{"formula": "β-Si3N4 (0001) surface holding 6.0 F atoms and 6.0 NH species per nm²", "case": "C atom (bonded to 3 H and C; 1.6 Å above the adsorbate-free surface's top heavy atom) of intact adsorbed AlEt3, 0.67 nm⁻² coverage", "xc": "r²SCAN+rVV10", "remark": "at best metastable, as a reacted form is lower", "shortest C–H bond length [Å]": 1.09, "maximum C–H bond length [Å]": 1.10, "bond length d(C-C) [Å]": 1.53}
{"formula": "clean monoclinic HfO2(001) surface", "case": "C atom (bonded to 3 H and Al; one of 2 alike) of intact adsorbed AlMe2Cl, 0.95 nm⁻² coverage", "xc": "r²SCAN+rVV10", "remark": "the surface is metastable, as it has a lower form; a bond of the surface opens", "shortest C–H bond length [Å]": 1.09, "maximum C–H bond length [Å]": 1.10, "C–Al bond length [Å]": 1.94, "height above the topmost non-hydrogen atom of the adsorbate-free surface [Å]": 3.0}
{"formula": "bare wurtzite ZnO(10-10)", "case": "C atom (bonded to 3 H and C) of intact adsorbed EtOH, coverage 0.75 per nm²", "xc": "r²SCAN+rVV10", "shortest C–H bond length [Å]": 1.09, "maximum C–H bond length [Å]": 1.10, "bond length d(C-C) [Å]": 1.52, "height above the topmost non-hydrogen atom of the adsorbate-free surface [Å]": 2.4}
{"formula": "adsorbate-free Cu (111) facet", "case": "C atom (in C8H13Pt; bonded to 3 H and Pt; one of 2 alike) of the adsorbed product of the step Pt(MeCp)Me3 → Pt(MeCp)Me2* + Me*, 1.14 nm⁻² coverage", "xc": "r²SCAN+rVV10", "remark": "the product may have lower forms", "shortest C–H bond length [Å]": 1.09, "maximum C–H bond length [Å]": 1.10, "C–Pt bond length [Å]": 2.08, "height above the topmost non-hydrogen atom of the adsorbate-free surface [Å]": 2.8}
{"formula": "clean Ge(100)-p(2×2) with buckled dimers", "case": "C atom (bonded to 2 H, C and Ga; C-C 1.52 Å, C-Ga 2.07 Å) of intact adsorbed GaEt3, 0.78 nm⁻² coverage", "xc": "r²SCAN+rVV10", "remark": "at best metastable, as a reacted form is lower", "shortest C–H bond length [Å]": 1.10, "maximum C–H bond length [Å]": 1.11, "height above the topmost non-hydrogen atom of the adsorbate-free surface [Å]": 1.5}
{"formula": "monoclinic ZrO2(001) hydroxylated to 7.5 bridged OH groups/nm²", "case": "C atom (in C8H26HfN4; bonded to 3 H and N; one of 8 alike) of reacted Hf(NMe2)4 (turned into C8H26HfN4 (with H2 from the slab, on O)), 0.93 nm⁻² coverage", "xc": "r²SCAN+rVV10", "remark": "other products may be lower", "shortest C–H bond length [Å]": 1.09, "maximum C–H bond length [Å]": 1.10, "C–N bond length [Å]": 1.45, "height above the topmost non-hydrogen atom of the adsorbate-free surface [Å]": 4.1}
{"formula": "hydroxyl-terminated α-Al2O3(0001) at a bridging OH coverage of 15.3 nm⁻²", "case": "C atom (in a molecule with no bond to the surface; bonded to 3 H and C; one of 6 alike) of intact adsorbed Ir(acac)3, 0.73 nm⁻² coverage", "xc": "r²SCAN+rVV10", "shortest C–H bond length [Å]": 1.09, "maximum C–H bond length [Å]": 1.10, "bond length d(C-C) [Å]": 1.50, "height above the topmost non-hydrogen atom of the adsorbate-free surface [Å]": 3.0}